Calculated properties

Se6Sn2Te [P-31m] was studied in r²SCAN+D3(BJ), where its average electron effective mass equals 0.42 m₀.
N5Nb2V3 [P-6m2] was studied in DFT (PBEsol), where its unit-cell parameter a equals 2.813 Å, its lattice parameter c equals 13.59 Å, its crystal density equals 7.287 g/cm³ and its mean nearest-neighbour distance equals 2.095 Å.